Calculated properties

crystal	space group	method	result
CuCdAuSiTe₄	I-4, No. 82	r2SCAN+rVV10	density ρ 6.55 g/cm^3; ΔE vs. competing phases 46 meV/atom; cohesive energy 3.17 eV/atom
AgMg₂InTe₄	I-42m, No. 121	r2SCAN+rVV10	density ρ 4.86 g/cm^3; ΔE vs. competing phases 9 meV/atom; cohesive energy 3.10 eV/atom
antiperovskite La₃InC	-	r2SCAN	density ρ 6.23 g/cm^3; ΔE vs. competing phases 6 meV/atom; cohesive energy 4.82 eV/atom; DOS at the Fermi level 0.55 per eV per atom
La₂Ni₂Rh	Cmce, No. 64	r2SCAN	density ρ 8.43 g/cm^3; ΔE vs. competing phases 32 meV/atom; cohesive energy 4.98 eV/atom; DOS at the Fermi level 0.54 per eV per atom